Relaxed structures from a DFT study of Ti at the coincidence interface of Ir(111) with N-terminated TiN(111)

They can include metastable forms and reference structures, such as a clean host or a free molecule. Learned potentials proposed many of the starting structures, and made any amorphous part.

A periodic cell (Ir93N52Ti40), relaxed in r2SCAN with the first 42 atoms held:
185
Lattice="10.8748 0 0 -5.4374 9.4178 0 0.0246 1.0838 21.7513" pbc="T T T"
Ti 7.55 0.943 17.796
Ti -0.409 1.743 17.827
Ti 2.505 2.425 17.762
Ti 5.468 3.04 17.786
Ti 0.479 4.67 17.812
Ti 3.389 5.272 17.8
Ti 1.255 7.512 17.805
Ti 4.16 8.182 17.803
Ti -3.866 8.955 17.81
Ti -0.899 9.644 17.826
Ti 8.428 3.881 17.874
Ti 6.262 5.952 17.871
Ti -1.74 6.808 17.893
N 5.825 1.366 18.747
N 0.884 2.955 18.691
N 3.794 3.553 18.684
N -2.586 10.158 18.69
N 8.801 2.199 18.814
N 6.695 4.219 18.769
N -1.159 5.136 18.775
N 1.765 5.807 18.752
N 4.616 6.474 18.802
N -3.465 7.292 18.777
N -0.461 7.974 18.8
N 5.375 9.483 18.754
N 2.506 8.688 18.97
Ir 9.23 3.09 20.644
Ir 5.172 5.687 20.643
Ir -1.414 7.909 20.645
Ir 1.109 3.146 20.675
Ir 3.842 3.274 20.67
Ir 6.533 3.368 20.664
Ir -0.319 5.431 20.665
Ir 2.393 5.567 20.666
Ir 1.184 7.924 20.712
Ir 3.858 7.929 20.713
Ir 6.763 7.881 20.669
Ir 2.51 10.25 20.707
Ir 5.287 10.157 20.667
Ir -2.848 10.258 20.674
Ir -0.138 10.369 20.663
Ir 7.953 5.562 20.823
Ir -0.23 1.309 1.112
Ir 2.492 1.341 1.103
Ir 7.891 1.318 1.105
Ir 5.187 1.371 1.111
Ir -1.6 3.643 1.145
Ir 1.111 3.663 1.111
Ir 3.826 3.705 1.115
Ir 6.526 3.718 1.149
Ir -0.199 6.028 1.111
Ir 2.488 6.029 1.137
Ir 5.22 6.076 1.105
Ir -4.259 8.402 1.11
Ir -1.557 8.416 1.115
Ir 1.126 8.407 1.138
Ir 3.867 8.395 1.132
Ir -2.893 6.067 1.151
Ir 9.286 0.546 3.326
Ir 1.127 0.559 3.332
Ir 3.84 0.562 3.347
Ir 6.568 0.552 3.32
Ir -0.24 2.904 3.332
Ir 2.48 2.908 3.339
Ir 5.213 2.904 3.35
Ir 7.925 2.899 3.339
Ir 1.138 5.26 3.328
Ir 3.862 5.274 3.338
Ir 6.581 5.261 3.33
Ir -2.945 7.616 3.35
Ir -0.214 7.624 3.346
Ir 2.502 7.616 3.323
Ir 5.223 7.619 3.318
Ir -1.584 5.258 3.352
Ir 2.499 4.489 5.54
Ir -1.575 6.84 5.545
Ir 1.131 2.129 5.566
Ir 3.842 2.13 5.561
Ir 6.559 2.116 5.563
Ir 9.284 2.115 5.562
Ir -0.213 4.48 5.552
Ir 5.223 4.473 5.551
Ir 7.949 4.474 5.559
Ir 1.141 6.837 5.553
Ir 3.862 6.827 5.561
Ir 6.581 6.823 5.553
Ir -2.957 9.198 5.564
Ir -0.238 9.187 5.556
Ir 2.488 9.183 5.563
Ir 5.205 9.183 5.556
Ir 3.888 3.717 7.745
Ir -0.255 1.337 7.778
Ir 7.92 1.312 7.768
Ir 2.439 1.381 7.807
Ir 5.157 1.362 7.783
Ir 6.573 3.647 7.787
Ir -1.55 3.667 7.773
Ir 1.198 3.75 7.785
Ir -2.923 6.016 7.764
Ir 5.223 5.988 7.772
Ir -0.207 6.076 7.769
Ir 2.532 6.089 7.776
Ir -4.34 8.384 7.773
Ir -1.634 8.416 7.777
Ir 1.114 8.439 7.788
Ir 3.864 8.4 7.778
Ir 6.395 0.643 9.926
Ir 8.142 2.704 9.926
Ir -0.016 2.923 9.948
Ir 2.721 3.159 9.915
Ir 6.722 5.127 9.895
Ir -1.488 5.22 9.935
Ir 1.224 5.399 9.928
Ir -3.029 7.551 9.941
Ir -0.287 7.7 9.932
Ir 2.512 7.814 9.934
Ir 3.604 0.593 9.953
Ir 5.124 7.354 9.953
Ir -4.62 9.808 9.957
Ti 5.347 3.006 10.43
N 5.867 1.474 11.75
N 3.794 3.563 11.654
N 4.619 6.561 11.746
N 8.75 2.159 11.774
N 0.788 2.871 11.806
N 6.568 4.325 11.761
N 1.662 5.748 11.841
N 2.54 8.68 11.755
N 5.44 9.455 11.76
N 2.998 0.692 11.871
N -1.309 5.077 11.907
N -3.323 7.271 11.896
N -0.375 7.929 11.904
Ti 1.281 1.164 12.737
Ti 2.111 4.037 12.683
Ti 4.948 4.924 12.749
Ti 2.911 7.01 12.732
Ti 7.13 2.682 12.784
Ti -0.867 3.353 12.771
Ti 7.869 5.545 12.762
Ti 0.004 6.223 12.784
Ti 5.843 7.761 12.78
Ti -2.038 8.425 12.782
Ti 0.876 9.199 12.765
Ti 3.767 9.91 12.774
Ti 4.193 1.886 12.871
N 7.528 0.958 14.079
N -0.426 1.692 14.08
N 2.509 2.419 14.072
N 5.441 3.127 14.086
N 8.355 3.863 14.109
N 0.414 4.586 14.101
N 3.347 5.306 14.065
N 6.258 6.032 14.091
N -1.689 6.745 14.14
N 1.269 7.485 14.097
N 4.184 8.215 14.072
N -3.77 8.934 14.113
N -0.82 9.638 14.113
Ti 0.829 2.902 15.249
Ti 5.872 1.406 15.295
Ti 8.754 2.157 15.305
Ti 3.79 3.629 15.261
Ti 6.669 4.315 15.301
Ti -1.277 5.071 15.32
Ti 1.717 5.796 15.278
Ti 4.611 6.547 15.291
Ti -3.37 7.24 15.316
Ti -0.395 7.963 15.315
Ti 2.531 8.677 15.288
Ti 5.399 9.449 15.291
Ti -2.516 10.128 15.283
N 4.181 1.913 16.448
N 2.104 4.109 16.444
N 1.238 1.212 16.453
N 7.119 2.636 16.497
N -0.839 3.386 16.478
N 5.022 4.822 16.476
N 7.944 5.553 16.524
N 0.015 6.283 16.487
N 2.927 7.007 16.5
N 5.832 7.731 16.493
N -2.103 8.438 16.487
N 0.844 9.161 16.507
N 3.756 9.898 16.507

A periodic cell (Ir93N52Ti40), relaxed in r2SCAN with the first 42 atoms held:
185
Lattice="10.8748 0 0 -5.4374 9.4178 0 0.0246 1.0838 21.7513" pbc="T T T"
Ti 7.55 0.943 17.796
Ti -0.409 1.743 17.827
Ti 2.505 2.425 17.762
Ti 5.468 3.04 17.786
Ti 0.479 4.67 17.812
Ti 3.389 5.272 17.8
Ti 1.255 7.512 17.805
Ti 4.16 8.182 17.803
Ti -3.866 8.955 17.81
Ti -0.899 9.644 17.826
Ti 8.428 3.881 17.874
Ti 6.262 5.952 17.871
Ti -1.74 6.808 17.893
N 5.825 1.366 18.747
N 0.884 2.955 18.691
N 3.794 3.553 18.684
N -2.586 10.158 18.69
N 8.801 2.199 18.814
N 6.695 4.219 18.769
N -1.159 5.136 18.775
N 1.765 5.807 18.752
N 4.616 6.474 18.802
N -3.465 7.292 18.777
N -0.461 7.974 18.8
N 5.375 9.483 18.754
N 2.506 8.688 18.97
Ir 9.23 3.09 20.644
Ir 5.172 5.687 20.643
Ir -1.414 7.909 20.645
Ir 1.109 3.146 20.675
Ir 3.842 3.274 20.67
Ir 6.533 3.368 20.664
Ir -0.319 5.431 20.665
Ir 2.393 5.567 20.666
Ir 1.184 7.924 20.712
Ir 3.858 7.929 20.713
Ir 6.763 7.881 20.669
Ir 2.51 10.25 20.707
Ir 5.287 10.157 20.667
Ir -2.848 10.258 20.674
Ir -0.138 10.369 20.663
Ir 7.953 5.562 20.823
Ir -0.234 1.31 1.113
Ir 2.488 1.342 1.101
Ir 7.887 1.319 1.106
Ir 5.181 1.372 1.109
Ir -1.604 3.644 1.148
Ir 1.105 3.662 1.113
Ir 3.821 3.707 1.116
Ir 6.52 3.72 1.148
Ir -0.202 6.025 1.111
Ir 2.482 6.029 1.143
Ir 5.213 6.076 1.108
Ir -4.265 8.4 1.108
Ir -1.563 8.414 1.123
Ir 1.123 8.408 1.138
Ir 3.862 8.395 1.134
Ir -2.899 6.064 1.151
Ir 9.279 0.547 3.328
Ir 1.122 0.557 3.329
Ir 3.836 0.563 3.339
Ir 6.561 0.553 3.319
Ir -0.245 2.903 3.334
Ir 2.473 2.909 3.34
Ir 7.916 2.9 3.338
Ir 1.131 5.261 3.339
Ir 3.853 5.274 3.346
Ir 6.568 5.261 3.338
Ir -2.955 7.615 3.346
Ir -0.227 7.623 3.347
Ir 2.493 7.617 3.328
Ir 5.213 7.62 3.319
Ir 5.207 2.906 3.35
Ir -1.597 5.255 3.358
Ir 3.834 2.123 5.548
Ir -1.595 6.833 5.549
Ir 1.122 6.842 5.546
Ir 1.126 2.125 5.565
Ir 6.545 2.119 5.562
Ir 9.275 2.118 5.561
Ir -0.224 4.478 5.56
Ir 2.491 4.487 5.556
Ir 5.202 4.472 5.57
Ir 7.922 4.469 5.57
Ir 3.852 6.83 5.57
Ir 6.569 6.83 5.551
Ir -2.963 9.194 5.558
Ir -0.248 9.19 5.558
Ir 2.483 9.187 5.567
Ir 5.197 9.184 5.561
Ir -0.267 1.34 7.776
Ir 7.898 1.316 7.785
Ir 2.438 1.365 7.801
Ir 5.147 1.355 7.781
Ir 6.558 3.642 7.793
Ir -1.579 3.675 7.775
Ir 1.163 3.727 7.771
Ir 3.857 3.69 7.781
Ir -2.946 6.014 7.77
Ir 5.207 5.972 7.813
Ir -0.221 6.072 7.766
Ir 2.529 6.079 7.785
Ir -4.355 8.381 7.787
Ir -1.636 8.405 7.775
Ir 1.108 8.431 7.775
Ir 3.847 8.417 7.774
Ir 6.383 0.714 9.936
Ir 8.114 2.742 9.944
Ir -0.083 2.946 9.944
Ir 6.64 5.082 9.921
Ir -1.528 5.231 9.94
Ir 1.18 5.397 9.906
Ir -3.017 7.536 9.937
Ir 5.194 7.457 9.944
Ir -0.274 7.702 9.933
Ir 2.5 7.83 9.923
Ir 3.627 0.554 9.962
Ir 2.622 3.022 9.959
Ir -4.546 9.897 9.955
Ti 3.796 5.317 10.272
N 3.757 3.689 11.631
N 4.619 6.513 11.738
N 5.457 9.436 11.738
N 5.91 1.422 11.756
N 8.757 2.165 11.767
N 0.781 2.865 11.793
N 6.659 4.406 11.815
N 1.706 5.743 11.828
N 2.56 8.672 11.758
N 2.997 0.677 11.867
N -1.28 5.082 11.906
N -3.314 7.282 11.899
N -0.36 7.918 11.905
Ti 4.247 1.951 12.614
Ti 7.112 2.7 12.708
Ti 2.061 4.031 12.717
Ti 1.279 1.158 12.76
Ti -0.872 3.351 12.786
Ti 5.032 4.832 12.847
Ti 7.923 5.58 12.777
Ti 0.03 6.222 12.794
Ti 2.914 7.011 12.775
Ti 5.842 7.737 12.785
Ti -2.017 8.427 12.797
Ti 0.903 9.17 12.765
Ti 3.787 9.905 12.762
N 7.539 0.956 14.072
N -0.423 1.69 14.074
N 2.518 2.42 14.05
N 5.438 3.123 14.054
N 8.362 3.86 14.11
N 0.422 4.583 14.107
N 3.356 5.311 14.079
N 6.273 6.034 14.11
N -1.662 6.754 14.147
N 1.277 7.482 14.108
N 4.196 8.207 14.072
N -3.766 8.932 14.105
N -0.817 9.658 14.093
Ti 3.773 3.62 15.245
Ti 5.862 1.426 15.253
Ti 8.753 2.15 15.296
Ti 0.805 2.903 15.266
Ti 6.703 4.335 15.311
Ti -1.255 5.079 15.327
Ti 1.736 5.795 15.287
Ti 4.617 6.543 15.306
Ti -3.362 7.248 15.318
Ti -0.374 7.95 15.323
Ti 2.536 8.682 15.293
Ti 5.407 9.445 15.286
Ti -2.499 10.143 15.259
N 1.248 1.211 16.446
N 4.185 1.912 16.437
N 2.108 4.102 16.446
N 7.117 2.633 16.488
N -0.836 3.384 16.483
N 5.027 4.815 16.471
N 7.948 5.551 16.529
N 0.018 6.288 16.495
N 2.934 7.006 16.507
N 5.839 7.732 16.497
N -2.092 8.448 16.479
N 0.848 9.17 16.497
N 3.759 9.9 16.507

A periodic cell (Ir93N52Ti40), relaxed in r2SCAN with the first 42 atoms held:
185
Lattice="10.8748 0 0 -5.4374 9.4178 0 0.0246 1.0838 21.7513" pbc="T T T"
Ti 7.55 0.943 17.796
Ti -0.409 1.743 17.827
Ti 2.505 2.425 17.762
Ti 5.468 3.04 17.786
Ti 0.479 4.67 17.812
Ti 3.389 5.272 17.8
Ti 1.255 7.512 17.805
Ti 4.16 8.182 17.803
Ti -3.866 8.955 17.81
Ti -0.899 9.644 17.826
Ti 8.428 3.881 17.874
Ti 6.262 5.952 17.871
Ti -1.74 6.808 17.893
N 5.825 1.366 18.747
N 0.884 2.955 18.691
N 3.794 3.553 18.684
N -2.586 10.158 18.69
N 8.801 2.199 18.814
N 6.695 4.219 18.769
N -1.159 5.136 18.775
N 1.765 5.807 18.752
N 4.616 6.474 18.802
N -3.465 7.292 18.777
N -0.461 7.974 18.8
N 5.375 9.483 18.754
N 2.506 8.688 18.97
Ir 9.23 3.09 20.644
Ir 5.172 5.687 20.643
Ir -1.414 7.909 20.645
Ir 1.109 3.146 20.675
Ir 3.842 3.274 20.67
Ir 6.533 3.368 20.664
Ir -0.319 5.431 20.665
Ir 2.393 5.567 20.666
Ir 1.184 7.924 20.712
Ir 3.858 7.929 20.713
Ir 6.763 7.881 20.669
Ir 2.51 10.25 20.707
Ir 5.287 10.157 20.667
Ir -2.848 10.258 20.674
Ir -0.138 10.369 20.663
Ir 7.953 5.562 20.823
Ir -0.232 1.308 1.112
Ir 2.49 1.34 1.101
Ir 7.89 1.319 1.106
Ir 5.184 1.369 1.109
Ir -1.6 3.643 1.147
Ir 1.108 3.66 1.11
Ir 3.824 3.706 1.116
Ir 6.524 3.718 1.146
Ir -0.199 6.026 1.111
Ir 2.485 6.028 1.138
Ir 5.218 6.075 1.104
Ir -4.261 8.399 1.11
Ir -1.559 8.413 1.117
Ir 1.123 8.408 1.138
Ir 3.865 8.393 1.133
Ir -2.895 6.065 1.153
Ir 9.283 0.545 3.326
Ir 1.125 0.556 3.328
Ir 3.836 0.561 3.344
Ir 6.564 0.552 3.32
Ir -0.24 2.901 3.334
Ir 2.478 2.906 3.333
Ir 5.21 2.905 3.344
Ir 7.922 2.899 3.337
Ir 1.136 5.259 3.333
Ir 3.858 5.27 3.335
Ir 6.577 5.257 3.331
Ir 2.496 7.616 3.324
Ir 5.218 7.616 3.319
Ir -1.588 5.254 3.36
Ir -2.949 7.612 3.351
Ir -0.22 7.622 3.353
Ir 2.5 4.487 5.546
Ir 1.138 2.125 5.56
Ir 3.837 2.128 5.561
Ir 6.548 2.124 5.554
Ir 9.282 2.114 5.56
Ir -0.211 4.474 5.553
Ir 5.213 4.467 5.555
Ir 7.936 4.468 5.57
Ir -1.583 6.834 5.553
Ir 1.137 6.834 5.556
Ir 3.856 6.817 5.556
Ir 6.571 6.817 5.551
Ir -2.959 9.192 5.56
Ir -0.245 9.196 5.555
Ir 2.483 9.186 5.558
Ir 5.2 9.18 5.553
Ir -0.252 1.328 7.763
Ir 7.912 1.318 7.775
Ir 2.44 1.368 7.826
Ir 5.159 1.36 7.784
Ir 6.58 3.648 7.813
Ir -1.55 3.676 7.755
Ir 1.193 3.74 7.783
Ir 3.879 3.703 7.759
Ir -2.935 6.021 7.769
Ir 5.22 5.973 7.785
Ir -0.211 6.063 7.772
Ir 2.528 6.089 7.794
Ir -4.342 8.367 7.755
Ir -1.63 8.415 7.779
Ir 1.095 8.434 7.755
Ir 3.852 8.402 7.769
Ir 6.401 0.686 9.935
Ir 8.129 2.783 9.915
Ir -0.006 2.908 9.949
Ir 2.73 3.122 9.935
Ir 6.674 5.112 9.944
Ir -1.512 5.219 9.935
Ir 1.206 5.371 9.941
Ir 5.106 7.371 9.95
Ir -3.029 7.544 9.936
Ir -0.281 7.694 9.93
Ir 2.442 7.813 9.895
Ir -4.554 9.8 9.927
Ir 3.647 0.576 9.979
Ti 9.242 0.518 10.327
N 3.723 3.61 11.654
N 4.618 6.579 11.741
N 2.615 8.726 11.745
N 5.929 1.403 11.756
N 8.764 2.095 11.767
N 0.758 2.854 11.816
N 6.663 4.397 11.798
N 1.652 5.758 11.844
N 5.381 9.485 11.754
N 2.974 0.676 11.864
N -1.301 5.074 11.91
N -3.321 7.279 11.894
N -0.368 7.926 11.902
Ti 4.247 1.926 12.614
Ti 4.939 4.849 12.622
Ti 7.097 2.696 12.718
Ti 2.066 4.042 12.681
Ti 2.923 6.996 12.732
Ti 1.278 1.161 12.772
Ti -0.879 3.357 12.789
Ti 7.902 5.583 12.808
Ti -0.001 6.225 12.793
Ti 5.848 7.75 12.78
Ti -2.023 8.427 12.799
Ti 0.894 9.165 12.784
Ti 3.766 9.902 12.984
N 5.431 3.126 14.034
N 3.364 5.304 14.043
N 7.525 0.958 14.108
N -0.422 1.701 14.118
N 2.507 2.419 14.054
N 8.35 3.85 14.105
N 0.411 4.582 14.108
N 6.266 6.042 14.099
N -1.676 6.757 14.146
N 1.28 7.482 14.101
N 4.19 8.199 14.105
N -3.774 8.939 14.109
N -0.82 9.655 14.091
Ti 3.784 3.62 15.212
Ti 5.875 1.403 15.259
Ti 8.743 2.172 15.324
Ti 0.8 2.898 15.263
Ti 6.681 4.344 15.291
Ti -1.268 5.081 15.331
Ti 1.714 5.794 15.277
Ti 4.617 6.546 15.275
Ti -3.359 7.265 15.323
Ti -0.385 7.944 15.322
Ti 2.522 8.665 15.32
Ti 5.417 9.442 15.32
Ti -2.493 10.142 15.259
N 4.182 1.921 16.43
N 2.113 4.107 16.434
N 1.253 1.216 16.454
N 7.104 2.643 16.49
N -0.838 3.391 16.49
N 5.021 4.814 16.459
N 7.937 5.551 16.524
N 0.018 6.284 16.496
N 2.932 6.993 16.504
N 5.837 7.724 16.499
N -2.093 8.449 16.485
N 0.841 9.168 16.506
N 3.756 9.898 16.519

A periodic cell (Ir92N52Ti40), relaxed in r2SCAN with the first 42 atoms held:
184
Lattice="10.8748 0 0 -5.4374 9.4178 0 0.0246 1.0838 21.7513" pbc="T T T"
Ti 7.55 0.943 17.796
Ti -0.409 1.743 17.827
Ti 2.505 2.425 17.762
Ti 5.468 3.04 17.786
Ti 0.479 4.67 17.812
Ti 3.389 5.272 17.8
Ti 1.255 7.512 17.805
Ti 4.16 8.182 17.803
Ti -3.866 8.955 17.81
Ti -0.899 9.644 17.826
Ti 8.428 3.881 17.874
Ti 6.262 5.952 17.871
Ti -1.74 6.808 17.893
N 5.825 1.366 18.747
N 0.884 2.955 18.691
N 3.794 3.553 18.684
N -2.586 10.158 18.69
N 8.801 2.199 18.814
N 6.695 4.219 18.769
N -1.159 5.136 18.775
N 1.765 5.807 18.752
N 4.616 6.474 18.802
N -3.465 7.292 18.777
N -0.461 7.974 18.8
N 5.375 9.483 18.754
N 2.506 8.688 18.97
Ir 9.23 3.09 20.644
Ir 5.172 5.687 20.643
Ir -1.414 7.909 20.645
Ir 1.109 3.146 20.675
Ir 3.842 3.274 20.67
Ir 6.533 3.368 20.664
Ir -0.319 5.431 20.665
Ir 2.393 5.567 20.666
Ir 1.184 7.924 20.712
Ir 3.858 7.929 20.713
Ir 6.763 7.881 20.669
Ir 2.51 10.25 20.707
Ir 5.287 10.157 20.667
Ir -2.848 10.258 20.674
Ir -0.138 10.369 20.663
Ir 7.953 5.562 20.823
Ir -0.237 1.303 1.112
Ir 2.486 1.332 1.104
Ir 7.886 1.312 1.106
Ir 5.18 1.36 1.111
Ir 1.104 3.653 1.113
Ir 3.818 3.697 1.115
Ir 6.52 3.712 1.147
Ir -0.205 6.017 1.113
Ir 2.479 6.021 1.139
Ir 5.214 6.068 1.109
Ir -4.265 8.393 1.112
Ir -1.566 8.404 1.119
Ir 1.119 8.399 1.138
Ir 3.861 8.387 1.135
Ir -1.607 3.639 1.151
Ir -2.906 6.054 1.162
Ir 1.116 0.544 3.33
Ir 3.829 0.549 3.347
Ir 6.557 0.537 3.321
Ir 9.274 0.532 3.328
Ir -0.249 2.887 3.332
Ir 2.469 2.895 3.346
Ir 5.199 2.887 3.346
Ir 7.912 2.882 3.338
Ir 1.131 5.245 3.34
Ir 6.556 5.239 3.345
Ir 3.847 5.259 3.336
Ir 2.491 7.603 3.329
Ir 5.211 7.606 3.319
Ir -1.594 5.232 3.362
Ir -2.956 7.6 3.356
Ir -0.225 7.606 3.35
Ir 5.205 4.451 5.549
Ir -1.592 6.801 5.538
Ir 1.119 2.104 5.571
Ir 3.82 2.104 5.569
Ir 6.538 2.098 5.565
Ir 9.27 2.1 5.565
Ir 7.922 4.445 5.569
Ir -0.227 4.455 5.564
Ir 2.487 4.461 5.559
Ir 1.129 6.816 5.564
Ir 3.848 6.806 5.568
Ir 6.56 6.801 5.561
Ir -2.972 9.159 5.552
Ir -0.259 9.17 5.562
Ir 2.473 9.168 5.563
Ir 5.188 9.168 5.559
Ir -0.267 1.32 7.772
Ir 2.438 1.349 7.808
Ir 5.131 1.342 7.792
Ir 7.891 1.294 7.78
Ir -1.569 3.642 7.787
Ir 6.546 3.625 7.796
Ir 1.192 3.714 7.803
Ir 3.838 3.67 7.767
Ir 5.206 5.946 7.784
Ir -2.945 5.988 7.764
Ir -0.222 6.045 7.767
Ir 2.522 6.045 7.792
Ir -4.365 8.355 7.773
Ir -1.649 8.37 7.761
Ir 1.105 8.41 7.772
Ir 3.846 8.38 7.777
Ir 6.371 0.689 9.948
Ir 8.084 2.71 9.944
Ir -0.076 2.946 9.918
Ir 6.673 5.054 9.932
Ir -1.516 5.209 9.93
Ir 1.218 5.399 9.92
Ir 5.081 7.328 9.944
Ir -3.065 7.5 9.934
Ir -0.28 7.67 9.93
Ir 2.485 7.856 9.933
Ir -4.615 9.828 9.933
Ir -1.8 9.862 9.902
Ti 2.506 2.699 10.417
N 0.891 2.93 11.744
N 3.702 3.605 11.744
N 2.99 0.85 11.779
N 5.918 1.433 11.768
N 8.777 2.186 11.76
N 6.671 4.413 11.809
N 1.657 5.753 11.836
N 4.631 6.572 11.753
N 2.562 8.691 11.753
N 5.456 9.476 11.754
N -1.283 5.092 11.905
N -3.302 7.304 11.896
N -0.377 7.95 11.897
Ti 4.963 4.87 12.648
Ti 4.304 1.969 12.723
Ti 7.134 2.712 12.726
Ti 2.926 7.01 12.713
Ti 1.281 1.197 12.76
Ti -0.812 3.368 12.76
Ti 7.926 5.602 12.805
Ti 0.006 6.258 12.783
Ti 5.859 7.784 12.757
Ti -2.034 8.521 12.752
Ti 0.906 9.185 12.772
Ti 3.784 9.932 12.772
Ti 2.101 4.134 12.86
N 7.548 0.968 14.074
N -0.411 1.716 14.066
N 2.511 2.424 14.098
N 5.457 3.149 14.068
N 8.373 3.872 14.101
N 0.414 4.599 14.12
N 3.375 5.326 14.067
N 6.276 6.054 14.102
N -1.673 6.789 14.134
N 1.277 7.493 14.104
N 4.197 8.224 14.067
N -3.757 8.956 14.096
N -0.821 9.675 14.088
Ti 5.883 1.408 15.276
Ti 8.755 2.171 15.291
Ti 0.81 2.91 15.282
Ti 3.795 3.627 15.26
Ti 6.689 4.344 15.296
Ti -1.251 5.083 15.321
Ti 1.712 5.822 15.3
Ti 4.615 6.543 15.27
Ti -3.354 7.276 15.315
Ti -0.392 7.962 15.314
Ti 2.539 8.691 15.29
Ti 5.41 9.457 15.284
Ti -2.505 10.166 15.264
N 4.193 1.923 16.443
N 2.114 4.118 16.449
N 1.246 1.219 16.453
N 7.122 2.646 16.485
N -0.837 3.395 16.487
N 5.034 4.828 16.47
N 7.945 5.564 16.517
N 0.018 6.298 16.497
N 2.939 7.015 16.502
N 5.839 7.74 16.485
N -2.094 8.454 16.481
N 0.851 9.174 16.501
N 3.761 9.905 16.503

A periodic cell (Ir92N52Ti40), relaxed in r2SCAN with the first 42 atoms held:
184
Lattice="10.8748 0 0 -5.4374 9.4178 0 0.0246 1.0838 21.7513" pbc="T T T"
Ti 7.55 0.943 17.796
Ti -0.409 1.743 17.827
Ti 2.505 2.425 17.762
Ti 5.468 3.04 17.786
Ti 0.479 4.67 17.812
Ti 3.389 5.272 17.8
Ti 1.255 7.512 17.805
Ti 4.16 8.182 17.803
Ti -3.866 8.955 17.81
Ti -0.899 9.644 17.826
Ti 8.428 3.881 17.874
Ti 6.262 5.952 17.871
Ti -1.74 6.808 17.893
N 5.825 1.366 18.747
N 0.884 2.955 18.691
N 3.794 3.553 18.684
N -2.586 10.158 18.69
N 8.801 2.199 18.814
N 6.695 4.219 18.769
N -1.159 5.136 18.775
N 1.765 5.807 18.752
N 4.616 6.474 18.802
N -3.465 7.292 18.777
N -0.461 7.974 18.8
N 5.375 9.483 18.754
N 2.506 8.688 18.97
Ir 9.23 3.09 20.644
Ir 5.172 5.687 20.643
Ir -1.414 7.909 20.645
Ir 1.109 3.146 20.675
Ir 3.842 3.274 20.67
Ir 6.533 3.368 20.664
Ir -0.319 5.431 20.665
Ir 2.393 5.567 20.666
Ir 1.184 7.924 20.712
Ir 3.858 7.929 20.713
Ir 6.763 7.881 20.669
Ir 2.51 10.25 20.707
Ir 5.287 10.157 20.667
Ir -2.848 10.258 20.674
Ir -0.138 10.369 20.663
Ir 7.953 5.562 20.823
Ir -0.232 1.311 1.113
Ir 2.49 1.344 1.104
Ir 7.889 1.321 1.105
Ir 5.184 1.371 1.11
Ir -1.599 3.647 1.148
Ir 1.108 3.664 1.113
Ir 3.824 3.709 1.111
Ir 6.524 3.722 1.149
Ir -0.202 6.03 1.114
Ir 2.484 6.032 1.141
Ir 5.218 6.078 1.106
Ir -4.261 8.403 1.112
Ir -1.559 8.416 1.118
Ir 3.864 8.395 1.134
Ir -2.895 6.068 1.154
Ir 1.122 8.413 1.153
Ir 9.283 0.55 3.324
Ir 1.124 0.563 3.334
Ir 3.833 0.567 3.347
Ir 6.561 0.559 3.321
Ir -0.241 2.906 3.337
Ir 2.478 2.915 3.342
Ir 5.207 2.912 3.347
Ir 7.922 2.904 3.335
Ir 1.134 5.263 3.337
Ir 3.861 5.274 3.34
Ir 6.577 5.263 3.341
Ir 2.498 7.615 3.33
Ir 5.221 7.623 3.316
Ir -1.591 5.257 3.364
Ir -2.95 7.619 3.354
Ir -0.225 7.624 3.362
Ir 6.555 2.107 5.533
Ir 3.846 6.843 5.543
Ir 1.131 2.133 5.572
Ir 3.843 2.14 5.564
Ir 9.279 2.123 5.567
Ir -0.218 4.482 5.564
Ir 2.504 4.495 5.553
Ir 5.224 4.478 5.573
Ir 7.931 4.47 5.577
Ir -1.579 6.839 5.553
Ir 1.134 6.842 5.566
Ir 6.57 6.826 5.558
Ir -2.963 9.197 5.571
Ir -0.252 9.198 5.567
Ir 2.478 9.194 5.561
Ir 5.198 9.19 5.558
Ir -0.254 1.347 7.781
Ir 7.889 1.331 7.766
Ir 2.447 1.386 7.819
Ir 5.156 1.372 7.777
Ir -1.566 3.681 7.788
Ir 3.893 3.718 7.769
Ir 1.201 3.763 7.79
Ir -2.951 6.011 7.78
Ir 5.204 6.004 7.785
Ir -0.219 6.075 7.79
Ir 2.531 6.103 7.776
Ir -4.352 8.378 7.783
Ir -1.648 8.412 7.794
Ir 1.097 8.443 7.78
Ir 3.852 8.415 7.766
Ir 6.572 3.678 7.87
Ir 6.385 0.713 9.928
Ir 8.199 2.684 9.94
Ir 0.016 2.951 9.948
Ir 2.767 3.148 9.944
Ir -1.547 5.215 9.937
Ir 1.28 5.411 9.926
Ir 5.094 7.429 9.943
Ir -3.053 7.511 9.92
Ir -0.296 7.701 9.936
Ir 2.482 7.885 9.932
Ir 3.623 0.603 9.975
Ti 6.681 5.08 10.013
Ir -4.588 9.834 9.955
N 3.745 3.609 11.677
N 4.674 6.497 11.7
N 5.442 9.441 11.741
N 5.916 1.389 11.764
N 8.756 2.147 11.783
N 0.776 2.862 11.807
N 6.662 4.395 11.833
N 1.661 5.747 11.844
N 2.563 8.66 11.764
N 2.975 0.659 11.858
N -1.301 5.075 11.911
N -3.314 7.219 11.887
N -0.38 7.913 11.904
Ti 4.236 1.908 12.623
Ti 7.096 2.663 12.701
Ti 2.079 4.032 12.685
Ti 4.95 4.827 12.725
Ti 2.954 6.968 12.704
Ti 5.86 7.737 12.748
Ti 1.273 1.153 12.763
Ti -0.878 3.35 12.772
Ti 0.009 6.215 12.788
Ti -2.037 8.404 12.797
Ti 0.905 9.137 12.771
Ti 3.784 9.895 12.786
Ti 7.919 5.556 12.858
N 7.535 0.943 14.074
N -0.425 1.685 14.081
N 2.51 2.408 14.059
N 5.434 3.11 14.05
N 8.354 3.845 14.118
N 0.413 4.577 14.112
N 3.361 5.3 14.055
N 6.27 6.031 14.115
N 1.278 7.469 14.102
N 4.199 8.191 14.062
N -3.766 8.921 14.105
N -0.825 9.641 14.099
N -1.672 6.749 14.158
Ti 3.777 3.606 15.233
Ti 5.86 1.401 15.255
Ti 8.75 2.15 15.294
Ti 0.804 2.898 15.264
Ti 6.688 4.319 15.311
Ti -1.258 5.074 15.341
Ti 1.735 5.791 15.271
Ti 4.626 6.536 15.285
Ti -3.369 7.253 15.327
Ti -0.39 7.937 15.326
Ti 2.532 8.669 15.29
Ti 5.407 9.434 15.288
Ti -2.503 10.135 15.26
N 1.245 1.208 16.446
N 4.183 1.909 16.435
N 2.108 4.1 16.438
N 7.111 2.628 16.486
N -0.837 3.379 16.485
N 5.022 4.81 16.464
N 7.941 5.543 16.529
N 0.02 6.282 16.496
N 2.934 6.999 16.498
N 5.834 7.726 16.497
N -2.092 8.445 16.484
N 0.849 9.161 16.497
N 3.757 9.891 16.505
